{"compound": "the gas-phase dissociative ionization e⁻ + Co(CO)(NO)(PH3) → Co(CO)(NO) + PH3⁺ + 2 e⁻", "method": "ωB97M-V//ωB97X-D3(BJ)", "remark": "not checked against measurements; spin-contaminated", "thermochemical threshold energy at 0 K [eV]": 10.91}
{"compound": "the gas-phase dissociative ionization e⁻ + HfCl2(OH) → HfCl(OH)⁺ + Cl + 2 e⁻", "method": "r2SCAN-D4//ωB97X-D3(BJ)", "remark": "not checked against measurements", "thermochemical threshold energy at 0 K [eV]": 12.28}
{"compound": "gas-phase ion-pair formation e⁻ + Mo(allyl)(CO) → Mo(allyl)⁻ + CO⁺ + e⁻", "method": "B2GP-PLYP-D3(BJ)//ωB97X-D3(BJ)", "remark": "not checked against measurements; a ground state's spin is unsure; spin-contaminated", "thermochemical threshold energy at 0 K [eV]": 15.25}
{"compound": "gas-phase ion-pair formation e⁻ + MgMe(OH) → MgMe⁺ + OH⁻ + e⁻", "method": "PBE0-D3(BJ)//ωB97X-D3(BJ)", "remark": "not checked against measurements", "thermochemical threshold energy at 0 K [eV]": 9.60}
{"compound": "the gas-phase ion-pair formation e⁻ + SiF3(hfac) → SiF3⁺ + hfac⁻ + e⁻", "system": "hfac: hexafluoroacetylacetonato", "method": "B2GP-PLYP-D3(BJ)//ωB97X-D3(BJ)", "remark": "not checked against measurements", "thermochemical threshold energy at 0 K [eV]": 9.69}
{"compound": "electron-impact ion-pair formation from gas-phase VH3 giving rearranged VH2⁺ and H⁻", "method": "B2GP-PLYP-D3(BJ)//ωB97X-D3(BJ)", "remark": "not checked against measurements; an electronic state is unsure", "thermochemical threshold energy at 0 K [eV]": 8.24}
{"compound": "dipolar dissociation (DD) channel e⁻ + AlBr2I → I⁻ + [AlBr2]⁺ + e⁻ (gas phase)", "method": "r2SCAN-D4//ωB97X-D3(BJ)", "remark": "not checked against measurements", "thermochemical threshold energy at 0 K [eV]": 7.99}
{"compound": "gas-phase dissociative ionization e⁻ + Sn(OtBu)4 → Sn(OtBu)3 + OtBu⁺ (rearranged) + 2 e⁻", "method": "ωB97M-V//ωB97X-D3(BJ)", "remark": "not checked against measurements", "thermochemical threshold energy at 0 K [eV]": 9.23}
{"compound": "electron-impact ion-pair formation from gas-phase Fe(C4H6)(CO)2 producing Fe(C4H6)(CO)⁻ and CO⁺", "system": "ligand: butadiene", "method": "PBE0-D3(BJ)//ωB97X-D3(BJ)", "remark": "not checked against measurements; a ground state's spin is unsure", "thermochemical threshold energy at 0 K [eV]": 14.30}
{"compound": "gas-phase dissociative ionization e⁻ + Ir(EtCp)(cod) → Ir(EtCp) + cod⁺ + 2 e⁻", "system": "cod: 1,5-cyclooctadiene", "method": "r2SCAN-D4//ωB97X-D3(BJ)", "remark": "not checked against measurements", "thermochemical threshold energy at 0 K [eV]": 13.51}
{"compound": "gas-phase dissociative electron attachment e⁻ + 1-C4F8 → C2F5 + C2F3⁻", "system": "parent molecule: octafluoro-1-butene", "method": "ωB97M-V//ωB97X-D3(BJ)", "remark": "not checked against measurements", "thermochemical threshold energy at 0 K [eV]": 2.21}
{"compound": "gas-phase dissociative ionization e⁻ + SiF2(NEtMe) → SiF2⁺ + NEtMe + 2 e⁻", "method": "CCSD(T)//ωB97X-D3(BJ)", "remark": "not checked against measurements", "thermochemical threshold energy at 0 K [eV]": 12.80}
{"compound": "gas-phase dissociative ionization e⁻ + ZnEt(vinyl) → ZnEt + C2H3⁺ + 2 e⁻", "method": "CCSD(T)//ωB97X-D3(BJ)", "remark": "not checked against measurements", "thermochemical threshold energy at 0 K [eV]": 12.14}
{"compound": "the gas-phase dissociative electron attachment e⁻ + TeCl(NMe2) → Te(NMe2) + Cl⁻", "method": "ωB97M-V//ωB97X-D3(BJ)", "remark": "not checked against measurements", "thermochemical threshold energy at 0 K [eV]": -0.84}
{"compound": "gas-phase dissociative electron attachment e⁻ + SiMe2(OEt) → SiMe(OEt)⁻ + CH3", "method": "PBE0-D3(BJ)//ωB97X-D3(BJ)", "remark": "not checked against measurements", "thermochemical threshold energy at 0 K [eV]": 2.11}
{"compound": "O-loss channel forming SiCl⁻ in DEA to gaseous SiOCl", "method": "r2SCAN-D4//ωB97X-D3(BJ)", "remark": "not checked against measurements", "thermochemical threshold energy at 0 K [eV]": 4.46}